Simulation summary

- monoclinic GaIn3Se2S2 (Pm), two-dimensional (2D) nanosheet, 2L: HSE06@PBE calculated minimum direct band gap 1.952 eV
- trigonal Al2Nb3ZrC2 (P3m1): optB88-vdW calculated E_gap 0.00 eV
- hexagonal K4Na2AsBi (P-6m2), Se_As defect, on 1 of 4 sublattice sites: DFT (LDA) calculated HOMO-LUMO gap 0.000 eV
- tetragonal Ti5Se4 (I4/m), Fe_Ti defect (12-fold site), on 1 of 15 sublattice sites: DFT (PBEsol) energy of substitution 0.86 eV
- Ti3S5Te (P3m1), Sb substituting for Te, 1 in 4: MS0 (remark: doubtful: it includes the strain energy of another functional's geometry) energy of substitution 0.88 eV
- Ag2ZnSnS4 (I-4), Ge substituting for Sn, 1 in 4: PET-MAD-S 1.6 (machine-learned potential) energy of substitution 0.13 eV
- SrRh2As2 (P21/c), (100) surface, 8.4 Å film: hybrid DFT (HSE06) density of states within about 0.4 eV of the Fermi energy 0.237 states/eV per atom
- tetragonal lithium strontium orthosilicate (Li2SrSiO4) (I-42m): hybrid DFT (HSE06) calculated maximum gap around the Fermi energy 6.944 eV, calculated HOMO-LUMO gap 6.944 eV
- trigonal barium metatantalate (BaTa2O6) (P-31m): DFT (PBEsol) average volume per atom 15.4 Å3/atom
- rhombohedral AlIn6As4Sb3 (R3m), V_Sb⁰ defect (next to 1 Al and 3 In), supercell size: 42 atoms, reference: pure elements: r2SCAN+D3(BJ)-ATM (remark: doubtful: it includes the strain energy of another functional's geometry) ΔEf 2.46 eV
- rhombohedral CuRu3Ta2Ti2 (R3m), (11-20) surface plane, 4.4 Å thick film: MACE-MPA-0 (machine-learned potential) specific surface energy 1.89 J/m^2
- rhombohedral HgZrS2 (R-3m), (11-20) surface plane, 7.2 Å thick film: hybrid DFT (HSE06) conduction band minimum below the vacuum level 4.22 eV
- monoclinic AlGaIn2As4 (Pm): DFT (r2SCAN) lattice constant a 6.858 Å, unit-cell parameter b 4.151 Å, cell parameter along the c axis 7.188 Å
- trigonal Cu2YAs2 (P-3m1): DFT (LDA) (remark: doubtful: it includes the strain energy of another functional's geometry) formation energy per atom -0.57 eV atom⁻¹
- trigonal NaKPH (P3m1), (11-20) surface plane, 7.4 Å thick film: hybrid DFT (HSE06) ionization potential 3.09 eV
- NaCrSe2 (R3m): PBEsol+U effective mass of electrons 0.33 m_0